Simulation summary

At the SOGGA level, Ag7Al (space group #71) shows a density of states within about 0.4 eV of the Fermi level of 0.276 states/eV per atom.

According to DFT-r2SCAN, Zr3Zn4In2 (010) (space group #12) (4.4 Å film) has a surface energy of 1.37 J/m².

According to PET-OMat-S (machine-learned potential), the (010) surface of W2MoVO8 (space group Cmmm) (6.8 Å film) has a surface energy of 0.87 J/m².

At the DFT-r2SCAN level, LaNiCu2 (space group R3m) shows a lattice constant a of 4.150 Å, a lattice constant c of 14.43 Å, a density of 7.516 g/cm³, a mean distance to the nearest neighbour of 2.533 Å and a shortest distance between two atoms of 2.422 Å.

According to r2SCAN+rVV10, the (100) surface of La4Cu2O (space group I4/mmm) (9.8 Å film) has a density of states within about 0.2 eV of the Fermi level of 0.925 states/eV per atom.

According to rev-vdW-DF2, TiSnPtSe6 (space group #149) has a volume of 23.9 Å³ per atom.

At the DFT-r2SCAN level, RhCu5 (110) (space group #123) (5.5 Å film) (remark: doubtful) shows a density of states within about 0.2 eV of the Fermi level of 0.791 states/eV per atom.

At the DFT-r2SCAN level, a Pd substitutional on Pt (next to 5 Al and 7 Pt) in Pt5Al3 (space group #55) (1 in 20) shows a substitution energy of 0.05 eV.

According to PBEsol+SOC, Co (0001) (space group #191) (4.0 Å film) has a net magnetic moment of 1.75 μB per atom.

According to DFT-r2SCAN, the (0001) surface of Ti3Nb2Al2 (space group R-3m) (13.3 Å film) has a mean distance to the nearest neighbour of 2.610 Å, a distance between the film's outermost nuclei of 11.98 Å and a shortest distance between two atoms of 2.557 Å.

At the DFT-r2SCAN level, a neutral Pd vacancy defect (6-fold site) in Sr3Pd8Au (space group #12) (36-atom cell) shows a mean outward shift of the defect site's first shell of neighbours of -0.049 Å and a largest shift of a host atom of 0.203 Å.

At the DFT-PBEsol level, Y4SnC2Bi (11-20) (space group #187) (3.6 Å film) (remark: doubtful) shows a density of states within about 0.2 eV of the Fermi level of 0.118 states/eV per atom.

At the DFT-r2SCAN level, Y2Co4Si3P (space group #99) (remark: doubtful: the average over energy may be far from the value at the Fermi level itself, and can even change the other way) shows a spin polarisation near the Fermi level of 12.62 %.

According to DFT-r2SCAN, ordered Zr2.5Ti0.5Zn2 (110) (space group #123) (4.6 Å film) has a surface energy of 1.72 J/m².

At the DFT-HSE06 level, a (100) film of AgAl (about 9 Å thick ({110} on the underlying cubic axes), with Sn for the outermost Al) (remark: doubtful) shows a density of states within about 0.2 eV of the Fermi level of 0.317 states/eV per atom.

According to DFT-HSE06, a Mo substitutional on Ag in Ag2HgSnSe4 (space group #31) (1 in 8) has a computed widest gap near the Fermi level of 0.705 eV, a computed gap between filled and empty levels of 0.705 eV, a net spin moment of the cell of 1 μB and a largest spin moment on one atom of 1.107 μB.

According to DFT-r2SCAN, Au8In3 (space group #12) has a lattice constant a of 9.504 Å, a lattice constant b of 4.081 Å and a lattice constant c of 10.87 Å.

At the HISS level, Pb3SnSe3Te (space group #99) shows a computed band gap of 0.15 eV.

At the DFT-HSE06 level, a neutral interstitial O atom in YAu2Al2 (space group #139) (25-atom cell) shows a density of states within about 0.4 eV of the Fermi level of 0.371 states/eV per atom.

At the DFT-r2SCAN level, Ga13N2 (space group #166) shows a volume of 19.2 Å³ per atom.

According to DFT-r2SCAN, La2PtAs2 (space group #194) has a density of states within about 0.4 eV of the Fermi level of 0.209 states/eV per atom.

According to AM05, a (001) film of SrPd5Bi2 (about 12 Å thick (on the ordered crystal's own axes)) has a work function of 4.01 eV.

According to vdW-DF, Hf2TaS2Se4 (space group #156) has a density of states within about 0.4 eV of the Fermi level of 0.281 states/eV per atom.

At the optB88-vdW level, a neutral Se vacancy defect in Sn4S3SeTe4 (space group #8) (48-atom cell) shows a density of states within about 0.4 eV of the Fermi level of 0.335 states/eV per atom.